At the r2SCAN level, cadmium zinc oxide (CdZnO₂) in P6₃/mmc shows an E_form of -1.2 eV per atom. At the LDA level, cesium nickel bromide (Cs₂NiBr₅) in I4mm (remark: doubtful: it includes the strain energy of another functional's geometry) shows an E_form of -1.4 eV per atom. According to PET-OMat-S (machine-learned potential), barium magnesium copper phosphide (BaMgCu₂P₂) in P-3m1 has an E_form of -0.6 eV per atom. At the HSE06 level, Ta3S2 in I4/mmm (remark: doubtful: it includes the strain energy of another functional's geometry) shows an E_form of -0.7 eV per atom. At the r2SCAN level, Al4 Ba2 Eu2 Ga3 In1 in I4mm shows an E_form of -0.5 eV per atom. At the r2SCAN level, C1 In1 V2 in P6₃/mmc shows an E_form of -0.5 eV per atom. At the RPA@r²SCAN level, the Ir-Rh-Cd-In compound IrRhCdIn in F-43m shows an E_form of -0.2 eV per atom. According to PBEsol, As3 Ba1 Mg2 P1 Sr3 in Cm has an E_form of -1.1 eV per atom.